{"compound": "the first transition state in the aqueous cleavage of the Sn-O bond of Sn(OH)3-OSn(OH)3 (a cluster model of SnO2) by F⁻", "system": "no further explicit waters, etchant at 1 mol/L, a path on which the metal first binds the new group; at this point: Sn-F forms", "method": "ωB97M-V/SMD//B3LYP-D4", "Wiberg bond index of the Sn–O bond to the leaving group": 0.68, "IAO atomic charge at the Sn centre [e]": 2.00, "charge of the departing O atom in the intrinsic atomic orbital basis [e]": -1.04, "WBI of the forming Sn–F bond": 0.04}
{"compound": "first intermediate in the aqueous cleavage of the Sn-O bond of Sn(OH)3-OGa(OH)2(H2O) (a cluster model of an oxide of In, Ga, Zn or Sn, such as IGZO or ITO) by HF with H3O⁺", "system": "3 further explicit waters, etchant at 1 mol/L, its parts already together, a path on which the metal first binds the new group; at this point: with the bond whole and a new group other than water on the metal", "method": "ωB97M-V/SMD//B3LYP-D4", "Wiberg bond index of the Sn–O bond to the leaving group": 0.40, "IAO atomic charge at the Sn centre [e]": 2.04, "charge of the departing O atom in the intrinsic atomic orbital basis [e]": -0.83, "Sn–F Wiberg index for the newly created bond": 0.49}
{"compound": "second transition state in the aqueous cleavage of the Sn-O bond of Sn(OH)3-OSn(OH)3 (a cluster model of SnO2) by HF2⁻ with NH4⁺", "system": "3 further explicit waters, etchant at 1 mol/L, its parts already together, a path on which the metal first binds the new group; at this point: Sn-F forms and 2 H transfers", "method": "ωB97M-V/SMD//B3LYP-D4", "Wiberg bond index of the Sn–O bond to the leaving group": 0.41, "IAO atomic charge at the Sn centre [e]": 1.99, "charge of the departing O atom in the intrinsic atomic orbital basis [e]": -0.87, "WBI of the forming Sn–F bond": 0.07}
{"compound": "fourth transition state in the aqueous cleavage of the Sn-O bond of Sn(OH)3-OSn(OH)3 (a cluster model of SnO2) by HF2⁻", "system": "1 further explicit water, etchant at 1 mol/L, a path on which the metal first binds the new group; at this point: Sn-O breaks", "method": "ωB97M-V/SMD//B3LYP-D4", "Wiberg bond index of the Sn–O bond to the leaving group": 0.05, "IAO atomic charge at the Sn centre [e]": 2.03, "charge of the departing O atom in the intrinsic atomic orbital basis [e]": -0.92}
{"compound": "third transition state for cleavage of the Sn–O bond in the SnO₂ cluster model Sn(OH)₃-OSn(OH)₃ by HF₂⁻ in aqueous solution", "system": "1 further explicit water, etchant at 1 mol/L, a path on which the metal first binds the new group; at this point: Sn-F forms and H transfer", "method": "ωB97M-V/SMD//B3LYP-D4", "Wiberg bond index of the Sn–O bond to the leaving group": 0.38, "IAO atomic charge at the Sn centre [e]": 1.99, "charge of the departing O atom in the intrinsic atomic orbital basis [e]": -0.86, "WBI of the forming Sn–F bond": 0.06}
{"compound": "first intermediate in the aqueous cleavage of the Sn-O bond of Sn(OH)3-OGa(OH)2(H2O) (a cluster model of an oxide of In, Ga, Zn or Sn, such as IGZO or ITO) by oxalic acid", "system": "3 further explicit waters, etchant at 1 mol/L, a path on which the metal first binds the new group; at this point: with the bond whole and a new group other than water on the metal", "method": "ωB97M-V/SMD//B3LYP-D4", "Wiberg bond index of the Sn–O bond to the leaving group": 0.42, "IAO atomic charge at the Sn centre [e]": 1.97, "charge of the departing O atom in the intrinsic atomic orbital basis [e]": -0.84}
{"compound": "the second intermediate in the aqueous cleavage of the Sn-O bond of Sn(OH)3-OSn(OH)3 (a cluster model of SnO2) by H2O2 (keeping its O-O bond)", "system": "3 further explicit waters, etchant at 1 mol/L, a path on which the metal first binds the new group; at this point: with the bond whole and a new group other than water on the metal", "method": "ωB97M-V/SMD//B3LYP-D4", "Wiberg bond index of the Sn–O bond to the leaving group": 0.43, "IAO atomic charge at the Sn centre [e]": 1.95, "charge of the departing O atom in the intrinsic atomic orbital basis [e]": -0.86}
{"compound": "transition state in the aqueous cleavage of the Sn-O bond of Sn(OH)3-OSn(OH)3 (a cluster model of SnO2) by acid hydrolysis with H3O⁺", "system": "6 further explicit waters, etchant at 1 mol/L, hydrolysis; at this point: Sn-O breaks", "method": "ωB97M-V/SMD//B3LYP-D4", "Wiberg bond index of the Sn–O bond to the leaving group": 0.03, "IAO atomic charge at the Sn centre [e]": 2.00, "charge of the departing O atom in the intrinsic atomic orbital basis [e]": -0.86}
{"compound": "first transition state (TS1) along the pathway by which NH₃ breaks the Sn–O bond of Sn(OH)₃-OSn(OH)₃ (a cluster representing SnO₂) in water", "system": "3 further explicit waters, etchant at 1 mol/L, a path on which the metal first binds the new group; at this point: Sn-N forms", "method": "ωB97M-V/SMD//B3LYP-D4", "Wiberg bond index of the Sn–O bond to the leaving group": 0.41, "IAO atomic charge at the Sn centre [e]": 1.96, "charge of the departing O atom in the intrinsic atomic orbital basis [e]": -0.86, "WBI of the forming Sn–N bond": 0.08}
{"compound": "third intermediate in the aqueous cleavage of the Sn-O bond of Sn(OH)3-OSn(OH)3 (a cluster model of SnO2) by NH2OH (by its O)", "system": "3 further explicit waters, etchant at 1 mol/L, a path on which the metal first binds the new group; at this point: with the bond whole and a new group other than water on the metal", "method": "ωB97M-V/SMD//B3LYP-D4", "Wiberg bond index of the Sn–O bond to the leaving group": 0.12, "IAO atomic charge at the Sn centre [e]": 1.94, "charge of the departing O atom in the intrinsic atomic orbital basis [e]": -0.69}
{"compound": "third transition state in the aqueous cleavage of the Sn-O bond of Sn(OH)3-OSn(OH)3 (a cluster model of SnO2) by HO2⁻ (keeping its O-O bond)", "system": "3 further explicit waters, etchant at 1 mol/L, a path on which the metal first binds the new group; at this point: Sn-O breaks", "method": "ωB97M-V/SMD//B3LYP-D4", "Wiberg bond index of the Sn–O bond to the leaving group": 0.04, "IAO atomic charge at the Sn centre [e]": 1.93, "charge of the departing O atom in the intrinsic atomic orbital basis [e]": -0.92}
{"compound": "second transition state (TS2) in the mechanism by which HF cleaves the Sn–O bond of Sn(OH)₃-OSn(OH)₃ (a cluster representing SnO₂) in water", "system": "no further explicit waters, etchant at 1 mol/L, a path on which the metal first binds the new group; at this point: H transfer", "method": "ωB97M-V/SMD//B3LYP-D4", "Wiberg bond index of the Sn–O bond to the leaving group": 0.47, "IAO atomic charge at the Sn centre [e]": 2.06, "charge of the departing O atom in the intrinsic atomic orbital basis [e]": -0.93}
{"compound": "the third transition state in the aqueous cleavage of the Sn-O bond of Sn(OH)3-OGa(OH)2(H2O) (a cluster model of an oxide of In, Ga, Zn or Sn, such as IGZO or ITO) by H3PO4", "system": "3 further explicit waters, etchant at 1 mol/L, a path on which the metal first binds the new group; at this point: Sn-O forms", "method": "ωB97M-V/SMD//B3LYP-D4", "Wiberg bond index of the Sn–O bond to the leaving group": 0.41, "IAO atomic charge at the Sn centre [e]": 1.98, "charge of the departing O atom in the intrinsic atomic orbital basis [e]": -0.84, "WBI of the forming Sn–O bond": 0.08}
{"compound": "second intermediate in the aqueous cleavage of the Sn-O bond of Sn(OH)3-OGa(OH)2(H2O) (a cluster model of an oxide of In, Ga, Zn or Sn, such as IGZO or ITO) by H3PO4", "system": "3 further explicit waters, etchant at 1 mol/L, a path on which the metal first binds the new group; at this point: with the bond whole and a new group other than water on the metal", "method": "ωB97M-V/SMD//B3LYP-D4", "Wiberg bond index of the Sn–O bond to the leaving group": 0.38, "IAO atomic charge at the Sn centre [e]": 1.97, "charge of the departing O atom in the intrinsic atomic orbital basis [e]": -0.83}
{"compound": "first transition state in the aqueous cleavage of the Sn-O bond of Sn(OH)3-OIn(OH)2(H2O) (a cluster model of an oxide of In, Ga, Zn or Sn, such as IGZO or ITO) by oxalic acid", "system": "3 further explicit waters, etchant at 1 mol/L, a path on which the metal first binds the new group; at this point: Sn-O forms", "method": "ωB97M-V/SMD//B3LYP-D4", "remark": "the vibrations don't confirm a saddle", "Wiberg bond index of the Sn–O bond to the leaving group": 0.48, "IAO atomic charge at the Sn centre [e]": 1.99, "charge of the departing O atom in the intrinsic atomic orbital basis [e]": -0.86}
{"compound": "the first transition state in the aqueous cleavage of the Sn-O bond of Sn(OH)3-OGa(OH)2(H2O) (a cluster model of an oxide of In, Ga, Zn or Sn, such as IGZO or ITO) by H2O2 (keeping its O-O bond)", "system": "3 further explicit waters, etchant at 1 mol/L, a path on which the metal first binds the new group; at this point: Sn-O forms", "method": "ωB97M-V/SMD//B3LYP-D4", "Wiberg bond index of the Sn–O bond to the leaving group": 0.75, "IAO atomic charge at the Sn centre [e]": 1.97, "charge of the departing O atom in the intrinsic atomic orbital basis [e]": -1.01, "WBI of the forming Sn–O bond": 0.05}
{"compound": "second intermediate in the cleavage of the Sn–O bond of the SnO₂ cluster model Sn(OH)₃-OSn(OH)₃ by HF₂⁻ in aqueous solution", "system": "3 further explicit waters, etchant at 1 mol/L, a path on which the metal first binds the new group; at this point: with the bond whole and a new group other than water on the metal", "method": "ωB97M-V/SMD//B3LYP-D4", "Wiberg bond index of the Sn–O bond to the leaving group": 0.44, "IAO atomic charge at the Sn centre [e]": 2.02, "charge of the departing O atom in the intrinsic atomic orbital basis [e]": -0.87}
{"compound": "first transition state in the aqueous cleavage of the Sn-O bond of Sn(CH3)(OH)2-OSn(OH)2CH3 (a cluster model of a tin-oxo resist) by HF2⁻", "system": "3 further explicit waters, etchant at 1 mol/L, a path on which the metal first binds the new group; at this point: Sn-F forms and H transfer", "method": "ωB97M-V/SMD//B3LYP-D4", "Wiberg bond index of the Sn–O bond to the leaving group": 0.66, "IAO atomic charge at the Sn centre [e]": 1.84, "charge of the departing O atom in the intrinsic atomic orbital basis [e]": -1.01, "WBI of the forming Sn–F bond": 0.09}
{"compound": "second transition state in the aqueous cleavage of the Sn-O bond of Sn(OH)3-OIn(OH)2(H2O) (a cluster model of an oxide of In, Ga, Zn or Sn, such as IGZO or ITO) by oxalic acid", "system": "3 further explicit waters, etchant at 1 mol/L, a path on which the metal first binds the new group; at this point: Sn-O breaks", "method": "ωB97M-V/SMD//B3LYP-D4", "Wiberg bond index of the Sn–O bond to the leaving group": 0.05, "IAO atomic charge at the Sn centre [e]": 2.01, "charge of the departing O atom in the intrinsic atomic orbital basis [e]": -0.92}
{"compound": "the second transition state in the aqueous cleavage of the Sn-O bond of Sn(OH)2F-OSn(OH)3 (a cluster model of SnO2) by HF with H3O⁺", "system": "3 further explicit waters, etchant at 1 mol/L, its parts already together, a path on which the metal first binds the new group; at this point: 2 H transfers", "method": "ωB97M-V/SMD//B3LYP-D4", "Wiberg bond index of the Sn–O bond to the leaving group": 0.25, "IAO atomic charge at the Sn centre [e]": 2.05, "charge of the departing O atom in the intrinsic atomic orbital basis [e]": -0.73}
{"compound": "the first intermediate in the aqueous cleavage of the Sn-O bond of Sn(OH)3-OSn(OH)2CH3 (a cluster model of a tin-oxo resist) by HF", "system": "3 further explicit waters, etchant at 1 mol/L, a path on which the metal first binds the new group; at this point: with the bond whole and a new group other than water on the metal", "method": "ωB97M-V/SMD//B3LYP-D4", "Wiberg bond index of the Sn–O bond to the leaving group": 0.57, "IAO atomic charge at the Sn centre [e]": 1.96, "charge of the departing O atom in the intrinsic atomic orbital basis [e]": -1.05, "Sn–F Wiberg index for the newly created bond": 0.44}
{"compound": "intermediate that forms when the F⁻ ion cleaves the Sn–O bond of an aqueous Sn(OH)₃-OSn(OH)₃ cluster representing SnO₂", "system": "no further explicit waters, etchant at 1 mol/L, a path on which the metal first binds the new group; at this point: with the bond whole and a new group other than water on the metal", "method": "ωB97M-V/SMD//B3LYP-D4", "Wiberg bond index of the Sn–O bond to the leaving group": 0.54, "IAO atomic charge at the Sn centre [e]": 2.00, "charge of the departing O atom in the intrinsic atomic orbital basis [e]": -1.06, "Sn–F Wiberg index for the newly created bond": 0.44}
{"compound": "second transition state in the aqueous cleavage of the Sn-O bond of Sn(CH3)(OH)2-OSn(OH)2CH3 (a cluster model of a tin-oxo resist) by HF2⁻ with NH4⁺", "system": "3 further explicit waters, etchant at 1 mol/L, its parts already together, a path on which the metal first binds the new group; at this point: Sn-F forms", "method": "ωB97M-V/SMD//B3LYP-D4", "Wiberg bond index of the Sn–O bond to the leaving group": 0.66, "IAO atomic charge at the Sn centre [e]": 1.85, "charge of the departing O atom in the intrinsic atomic orbital basis [e]": -1.00, "WBI of the forming Sn–F bond": 0.05}
{"compound": "intermediate for Sn-O bond breaking in wet etching of SnO₂ by aqueous H₂PO₄⁻ (cluster model Sn(OH)₃-OSn(OH)₃)", "system": "3 further explicit waters, etchant at 1 mol/L, a path on which the metal first binds the new group; at this point: with the bond whole and a new group other than water on the metal", "method": "ωB97M-V/SMD//B3LYP-D4", "Wiberg bond index of the Sn–O bond to the leaving group": 0.37, "IAO atomic charge at the Sn centre [e]": 1.95, "charge of the departing O atom in the intrinsic atomic orbital basis [e]": -0.85}
{"compound": "intermediate in the aqueous cleavage of the Sn-O bond of Sn(OH)3-OSn(OH)2CH3 (a cluster model of a tin-oxo resist) by F⁻", "system": "3 further explicit waters, etchant at 1 mol/L, a path on which the metal first binds the new group; at this point: with the bond whole and a new group other than water on the metal", "method": "ωB97M-V/SMD//B3LYP-D4", "Wiberg bond index of the Sn–O bond to the leaving group": 0.42, "IAO atomic charge at the Sn centre [e]": 1.97, "charge of the departing O atom in the intrinsic atomic orbital basis [e]": -0.89, "Sn–F Wiberg index for the newly created bond": 0.43}
{"compound": "second intermediate in the aqueous cleavage of the Sn-O bond of Sn(OH)3-OSn(OH)3 (a cluster model of SnO2) by F⁻", "system": "6 further explicit waters, etchant at 1 mol/L, a path on which the metal first binds the new group; at this point: with the bond whole and a new group other than water on the metal", "method": "ωB97M-V/SMD//B3LYP-D4", "Wiberg bond index of the Sn–O bond to the leaving group": 0.23, "IAO atomic charge at the Sn centre [e]": 1.97, "charge of the departing O atom in the intrinsic atomic orbital basis [e]": -0.71, "Sn–F Wiberg index for the newly created bond": 0.46}
{"compound": "fourth intermediate in the aqueous cleavage of the Sn-O bond of Sn(CH3)(OH)2-OSn(OH)2CH3 (a cluster model of a tin-oxo resist) by two HF", "system": "3 further explicit waters, etchant at 1 mol/L, its parts already together, a path on which the metal first binds the new group; at this point: with the bond whole and a new group other than water on the metal", "method": "ωB97M-V/SMD//B3LYP-D4", "Wiberg bond index of the Sn–O bond to the leaving group": 0.49, "IAO atomic charge at the Sn centre [e]": 1.93, "charge of the departing O atom in the intrinsic atomic orbital basis [e]": -0.84}
{"compound": "third transition state in the aqueous cleavage of the Sn-O bond of Sn(OH)3-OSi(OH)3 (a cluster model of a silicate of Sn) by H2O2 (keeping its O-O bond)", "system": "3 further explicit waters, etchant at 1 mol/L, a path on which the metal first binds the new group; at this point: Sn-O breaks", "method": "ωB97M-V/SMD//B3LYP-D4", "Wiberg bond index of the Sn–O bond to the leaving group": 0.06, "IAO atomic charge at the Sn centre [e]": 1.96, "charge of the departing O atom in the intrinsic atomic orbital basis [e]": -0.90}
{"compound": "second transition state in the aqueous cleavage of the Sn-O bond of Sn(OH)3-OSn(OH)2CH3 (a cluster model of a tin-oxo resist) by HF with H3O⁺", "system": "3 further explicit waters, etchant at 1 mol/L, its parts already together, a path on which the metal first binds the new group; at this point: 2 H transfers", "method": "ωB97M-V/SMD//B3LYP-D4", "Wiberg bond index of the Sn–O bond to the leaving group": 0.51, "IAO atomic charge at the Sn centre [e]": 1.98, "charge of the departing O atom in the intrinsic atomic orbital basis [e]": -0.97}